With r²SCAN, we obtain for Ge on As's site in zinc-blende InAs (space group F-43m) (charge -1) a Ge off-centering distance d_off of 0.00 angstrom.

Calculations on Ga-site Ge in gallium(III) nitride (charge +1) with r²SCAN yield a Ge off-centering distance d_off of 0.00 angstrom.

Calculations on Si-site Ge in 3C-silicon carbide (space group #216) (neutral) with r²SCAN yield a Ge off-centering distance d_off of 0.00 angstrom.

With r²SCAN, we obtain for As-site Ge in cubic boron arsenide (charge -1) a Ge off-centering distance d_off of 0.00 angstrom.